First-principles data

At the LAK on r²SCAN geometries level, a Ga atom (bonded to 4 O; 3.64 Å from the defect) at interstitial H (charge -1; as H on metal; nearest metals Zn at 1.6 Å, Zn at 1.7 Å, In at 2.3 Å, Ga at 3.3 Å and Zn at 3.5 Å) in amorphous InGaZnO$_{4}$ with a low mass density of 5.53 g cm⁻³ (remark: such values missed their lab check; a learned potential made the glass; usually not the lowest form at this charge) shows a gallium-71 quadrupolar coupling C_Q of 14.5 MHz.